{"formula": "monoclinic PdTiSe2", "sg": "C2/m", "xc": "r2SCAN+rVV10 shifted to the HSE06 gap", "calculated absorption edge offset above Eg [eV]": 0.07, "optical absorption edge at 10 μm⁻¹ (direct transitions only) [eV]": 1.23, "α_direct at λ = 589 nm [per μm]": 50, "maximum theoretical PV efficiency for a 0.5-micrometer-thick absorber (direct absorption only) [%]": 30.7}
{"formula": "triclinic C16H8F4I2N2O2", "sg": "P-1", "xc": "r2SCAN+rVV10 shifted to the HSE06 gap", "calculated absorption edge offset above Eg [eV]": 0.00, "optical absorption edge at 10 μm⁻¹ (direct transitions only) [eV]": 2.57, "α_direct at λ = 589 nm [per μm]": 0.00, "maximum theoretical PV efficiency for a 0.5-micrometer-thick absorber (direct absorption only) [%]": 11.9}
{"formula": "Ac4NiAl3O12", "sg": "I4/mmm", "xc": "r2SCAN+U shifted to the HSE06 gap", "calculated absorption edge offset above Eg [eV]": 0.04, "optical absorption edge at 10 μm⁻¹ (direct transitions only) [eV]": 2.59, "α_direct at λ = 589 nm [per μm]": 4.7, "maximum theoretical PV efficiency for a 0.5-micrometer-thick absorber (direct absorption only) [%]": 19.2}
{"formula": "monoclinic Ag3ZnF7", "sg": "Cm", "xc": "r2SCAN shifted to the HSE06 gap", "calculated absorption edge offset above Eg [eV]": 0.05, "optical absorption edge at 10 μm⁻¹ (direct transitions only) [eV]": 1.66, "α_direct at λ = 589 nm [per μm]": 0.0073, "maximum theoretical PV efficiency for a 0.5-micrometer-thick absorber (direct absorption only) [%]": 24.5}
{"formula": "rhombohedral Mg3Si9B36C", "sg": "R3m", "xc": "r2SCAN shifted to the HSE06 gap", "calculated absorption edge offset above Eg [eV]": 0.53, "optical absorption edge at 10 μm⁻¹ (direct transitions only) [eV]": 3.27, "α_direct at λ = 589 nm [per μm]": 0.85, "maximum theoretical PV efficiency for a 0.5-micrometer-thick absorber (direct absorption only) [%]": 15.6}
{"formula": "trigonal Sb2Te3", "sg": "P-3m1", "xc": "r2SCAN+rVV10 shifted to the HSE06 gap", "calculated absorption edge offset above Eg [eV]": 0.18, "optical absorption edge at 10 μm⁻¹ (direct transitions only) [eV]": 1.05, "α_direct at λ = 589 nm [per μm]": 91, "maximum theoretical PV efficiency for a 0.5-micrometer-thick absorber (direct absorption only) [%]": 16.0}
{"formula": "monoclinic Cs3InV2Cl9", "sg": "C2/m", "xc": "r2SCAN+U+rVV10 shifted to the HSE06 gap", "calculated absorption edge offset above Eg [eV]": 0.01, "optical absorption edge at 10 μm⁻¹ (direct transitions only) [eV]": 0.94, "α_direct at λ = 589 nm [per μm]": 0.00, "maximum theoretical PV efficiency for a 0.5-micrometer-thick absorber (direct absorption only) [%]": 11.4}
{"formula": "hexagonal Ba5(O2)(PO4)3", "sg": "P63/m", "xc": "r2SCAN shifted to the HSE06 gap", "calculated absorption edge offset above Eg [eV]": 0.43, "optical absorption edge at 10 μm⁻¹ (direct transitions only) [eV]": 7.32, "α_direct at λ = 589 nm [per μm]": 0.00, "maximum theoretical PV efficiency for a 0.5-micrometer-thick absorber (direct absorption only) [%]": 2.0}